DFT results

Crystal	System	Functional	Result
the intermediate in the aqueous oxidation of the Si-Sb bond of SiF3-SbH2 (a cluster model of antimony-doped silicon) by H2O2	3 further explicit waters, etchant at 1 mol/L, multistep oxidation; at this point: adduct	ωB97M-V/SMD//B3LYP-D4	Si-Sb Wiberg bond order (bond to the leaving group) 0.87; intrinsic atomic orbital partial charge on the central silicon atom 1.64 e; IAO atomic charge on the departing Sb atom 0.10 e; Wiberg bond order (WBO) of the new silicon–oxygen bond 0.52
first intermediate in the aqueous cleavage of the Si-Sb bond of SiH2(OH)-SbH2 (a cluster model of antimony-doped silicon) by water (helped by NH3)	3 further explicit waters, etchant at 1 mol/L, associative path; at this point: adduct	ωB97M-V/SMD//B3LYP-D4	Si-Sb Wiberg bond order (bond to the leaving group) 0.90; intrinsic atomic orbital partial charge on the central silicon atom 0.91 e; IAO atomic charge on the departing Sb atom 0.04 e